First-principles data

- Ag3Ga2Al6 [R-3m], neutral N interstitial, 44-atom cell, from the pure elements: r2SCAN+SOC (remark: doubtful: it includes the strain energy of another functional's geometry) defect formation energy -1.5 eV
- WAl5 [P6322], Nb substituting for Al (site 3 of 3), 1 in 30: PBEsol substitution energy 0.5 eV
- tetragonal TaNbMo2 [P4/mmm, #123]: optB88-vdW density of states within about 0.4 eV of the Fermi level 0.711 states/eV per atom
- tetragonal RuPt4 [I4/m, #87], neutral vacant platinum site, 30-atom supercell: r2SCAN+SOC density of states within about 0.4 eV of the Fermi level 1.215 states/eV per atom